Crystal, Symmetry, Functional, Magnetic moment [μB/atom]
Zr3Ta3N, Fd-3m, r2SCAN meta-GGA, 0.0